Calculated properties

Formula  Case  Method  Remark  Result
amorphous Al2O3 with 7.2 OH/nm²  reaction [C5H7O2]* + Mo(CO)6 → [C5H7O2]Mo(CO)5* + CO at a full inhibitor layer of acetylacetone (enol) (bound by Hacac + OH* → C5H7O2* + H2O; 3.6 per nm²), A = 1.11 nm² per cell  r²SCAN+rVV10  one patch of a glass that a learned potential made; the slab has a lower form  partial charge of the reacting O atom at the transition state from Bader analysis -1.22 e; partial charge of the reacting Mo atom at the transition state from Bader analysis 1.46 e; partial charge of the reacting C atom at the transition state from Bader analysis 1.16 e
amorphous SiO2 with a methylated surface, used as a model of SiOCH, having 2.8 Si-CH3 and 1.4 OH per square nanometer  reaction O-H* + Si2Cl6 → O-Si(SiCl3)Cl2* + HCl, A = 1.45 nm² per cell  r²SCAN+rVV10  one patch of a glass that a learned potential made; the slab may have a lower form  partial charge of the reacting O atom at the transition state from Bader analysis -1.57 e; partial charge of the reacting H atom at the transition state from Bader analysis 0.63 e; partial charge of the reacting Si atom at the transition state from Bader analysis 2.20 e; partial charge of the reacting Cl atom at the transition state from Bader analysis -0.67 e
clean amorphous HfO2 surface  etch step CH2F2(g) → CH2F (on 1 Hf and 1 O) + F (on 1 Hf) (CH2F2 breaking its C-F bond), surface area of 1.19 nm² per cell  r²SCAN+rVV10  one patch of a glass that a learned potential made  TS Bader partial charge on the reacting O atom -1.35 e; TS Bader partial charge on the reacting Hf atom 2.74 e; TS Bader partial charge on the reacting C atom 0.93 e; TS Bader partial charge on the reacting F atom -0.68 e